First-principles data

gas-phase reaction TiCp2Me2 + HF → TiCp2MeF + CH4 by ωB97M(2)//PBE0-D3(BJ) (remark: not checked against measurements; the barrier from the reactants' complex may be much higher) => apparent enthalpy barrier of the single step at 298 K, relative to infinitely separated reactants 27.3 kJ mol⁻¹
gas-phase reaction ZrCp2Me2 + HF → ZrCp2MeF + CH4 by ωB97M-V//PBE0-D3(BJ) (remark: not checked against measurements; the reactants first form a complex; the barrier from the reactants' complex may be much higher) => apparent enthalpy barrier of the single step at 298 K, relative to infinitely separated reactants -8.7 kJ mol⁻¹, ΔG‡ (298 K, 1 bar), one step, relative to separated reactants 36 kJ mol⁻¹, ΔG‡ (500 K, 1 bar), one step, relative to separated reactants 67 kJ mol⁻¹, ΔG‡ (700 K, 1 bar), one step, relative to separated reactants 98 kJ mol⁻¹